formula  space group  case  theory  remark  result
cubic WZn6  Fm-3m, No. 225  -  AM05  doubtful  density of states within about 0.4 eV of the Fermi level 0.535 states/eV per atom
cubic ZrCoNiIn  F-43m, No. 216  -  BEEF-vdW  -  density of states within about 0.4 eV of the Fermi level 0.751 states/eV per atom; spin polarisation near the Fermi level -12.73 %; largest spin moment on one atom 1.008 μB
cubic NiAg7  Fm-3m, No. 225  cadmium on the silver site (CdAg) (next to 12 Ag), substituted fraction x = 1/28  HSE06  -  density of states within about 0.4 eV of the Fermi level 0.253 states/eV per atom
tetragonal CdSn2Te3  I4/mmm, No. 139  neutral tellurium on the tin site (TeSn), periodic cell with 30 atoms  rev-vdW-DF2  -  density of states within about 0.4 eV of the Fermi level 0.251 states/eV per atom
orthorhombic In2Al2NAs3  Amm2, No. 38  -  LDA  -  density of states within about 0.4 eV of the Fermi level 0.195 states/eV per atom
trigonal Si3C2Sn  P3m1, No. 156  phosphorus on the carbon site (PC) (site 2 of 4), substituted fraction x = 1/12  SCAN  -  density of states within about 0.4 eV of the Fermi level 0.091 states/eV per atom
trigonal Ti2Mo2S7Te  P3m1, No. 156  neutral tellurium on the sulfur site (TeS) (site 6 of 7), periodic cell with 36 atoms  rVV10  -  density of states within about 0.4 eV of the Fermi level 0.425 states/eV per atom; largest spin moment on one atom 0.000 μB
orthorhombic Ta4SiC2  Cmcm, No. 63  -  r2SCAN  -  density of states within about 0.4 eV of the Fermi level 0.344 states/eV per atom
tetragonal Ca2PtAuN  P4/mmm, No. 123  -  r2SCAN  -  density of states within about 0.4 eV of the Fermi level 0.418 states/eV per atom
tetragonal YCrPt6  P4/mmm, No. 123  gold on the platinum site (AuPt) (next to 8 Pt and 4 Y), substituted fraction x = 1/24  HSE06  -  density of states within about 0.4 eV of the Fermi level 0.503 states/eV per atom; spin polarisation near the Fermi level 27.40 %; net spin moment of the cell 9.327 μB; largest spin moment on one atom 3.493 μB
AuSb3Se3  P21/m  Sn substituting for Sb (next to 2 Au and 3 Se), 1 in 12  HISS  -  density of states within about 0.4 eV of the Fermi level 0.260 states/eV per atom
hexagonal Sc2Co3Si  P63/mmc, No. 194  -  r2SCAN  -  density of states within about 0.4 eV of the Fermi level 0.923 states/eV per atom